{"formula": "N hopping along Si²⁺-O-Si²⁺ at a Si(001)/SiO2 interface, model A (across 10: Si-O-Si 139°) with charge +1", "xc": "PET-MAD (a learned potential)", "formation energy (references: atom in bulk crystalline Si, host with the same charge) [eV]": 2.29, "hopping barrier [eV]": 0.405}
{"formula": "Sb hopping along O-Si⁴⁺-S(for O) at a Si(110)/SiO2 interface, model E (around 25: Si-O-Si 157° and 138°) at +1.5% strain with charge +1", "xc": "PET-MAD (a learned potential)", "formation energy (references: atom in bulk crystalline Si, host with the same charge) [eV]": 3.01, "E_final − E_initial for the jump [eV]": -0.828}
{"formula": "H hopping along Si⁰-Si¹⁺-O at a Si(001)/SiO2 interface, model A (entry 16: Si-Si 2.34 Å, Si-O-Si 139°) with charge +1", "xc": "HSE06", "formation energy (references: atom in bulk crystalline Si, host with the same charge) [eV]": -1.13, "E_final − E_initial for the jump [eV]": -0.421, "hopping barrier [eV]": 1.41}
{"formula": "H jump along Zn–Si³⁺–O (substitutional Zn at the Si⁰ site) at the +1.0%-strained Si(110)–SiO2 interface with charge -1 (model H, entry 52: Si–Si = 2.31 Å, Si–O–Si = 146°)", "xc": "HSE06", "formation energy (references: atom in bulk crystalline Si, host with the same charge) [eV]": -2.70, "E_final − E_initial for the jump [eV]": 1.36}
{"formula": "Si hopping along Si³⁺-Si³⁺-O at a Si(001)/SiO2 interface, model B (entry 2: Si-Si 2.26 Å, Si-O-Si 125°) with charge +1", "xc": "r2SCAN (CP2K, on a learned potential's structure)", "formation energy (references: atom in bulk crystalline Si, host with the same charge) [eV]": 4.18, "hopping barrier [eV]": 0}
{"formula": "single P hop via Si⁰-Si²⁺-O (q = +1, Si(001)/SiO2 interface, model A, entry no. 50, r(Si-Si) = 2.35 Å, θ(Si-O-Si) = 148°)", "xc": "r2SCAN (CP2K, on a learned potential's structure)", "formation energy (references: atom in bulk crystalline Si, host with the same charge) [eV]": 1.75, "hopping barrier [eV]": 1.26}
{"formula": "S hopping along Si⁰-Si²⁺-O at a Si(001)/SiO2 interface, model B (entry 33: Si-Si 2.37 Å, Si-O-Si 143°) at +1.0% strain with charge +1", "xc": "PET-MAD (a learned potential)", "formation energy (references: atom in bulk crystalline Si, host with the same charge) [eV]": -0.685, "E_final − E_initial for the jump [eV]": 1.78}
{"formula": "oxygen hop in the -1 charge state across the O-Si⁴⁺-O unit at site 42 of amorphous SiO2 sample E (123° and 127° Si-O-Si bridges)", "xc": "PET-MAD (a learned potential)", "formation energy (references: atom in bulk crystalline Si, host with the same charge) [eV]": 3.97, "E_final − E_initial for the jump [eV]": 1.03}